Ga3AlPAs3 (#160), P = 4 GPa | GGA-PBEsol | calculated band gap 1.22 eV
SiGe9 (#119), +0.8% axial strain in the [110] direction | HSE | calculated band gap 0.84 eV
Cd3Mg2SeTe4 (#119) | CAM-B3LYP | calculated band gap 4.30 eV
Nd2CuO4-type La2PdO4, in the La2CuO4 lattice | HSE (remark: doubtful) | calculated band gap 0.65 eV